compound & system & method & remark & result \\
\hline
reaction AlH(CH3)2* → Al(CH3)2* + H* on Al-terminated RuAl(100) precovered with 1.9 dmbd per nm² & 1.61 nm² cell, dmbd: 2,3-dimethylbutadiene & RPBE//rev-vdW-DF2 & this method puts whole depositions too far uphill; the program warned about an electronic state & reaction energy (each species adsorbed separately) 0.51 eV \\
CH3OH* → CH2OH* + H* step on a θ-CuAl2(101) slab with mixed Al/Cu termination & - & harmonic transition-state theory on RPBE//rev-vdW-DF2 & - & log10 of the forward rate constant in s⁻¹ (200 °C) -6.4; log10 of the forward rate constant in s⁻¹ (300 °C) -3.1; log10 of the forward rate constant in s⁻¹ (400 °C) -0.8; log10 of the backward rate constant in s⁻¹ (300 °C, per site at unit coverages) 1.1; log10 of the reaction probability per collision from the gas (300 °C) -17.5 \\
a-La2Si2O7 & reaction La-O + H2 → La-H + H-O of one molecule with one La-O bond, reaction at the bond whose TS lies lowest of those examined & r2SCAN on r2SCAN+rVV10 geometries & barely checked against measurements; a learned potential made the glass; probably about 0.2 eV too low, to judge by coupled cluster on molecules; the search is unsure in glasses with a metal; the attacked bond doesn't fully break; includes the molecule's move from another atom, where it may react more easily & activation barrier (from the molecule's lowest state beside the bond) 0.34 eV \\
O-vacancy complex with 2 N in place of 2 neighboring O, near the interface between amorphous Al2O3 and the amorphous SiO2 beneath it & 0.6 angstroms inside the Al2O3 (amorphous) from interface 1 & HISS & one site in one model; a metastable level in HSE06; involves a charge at which two N have bonded as N2 or its anion; the defect moves or rebonds away from this site; a nearby site is lower; a lower state of another sort isn't counted; includes a wider rearrangement of the stack; an unsure charge correction; the same calculation in HSE06 missed its lab check & transition level above valence band of amorphous Al2O3 (+3/+2) 2.37 eV \\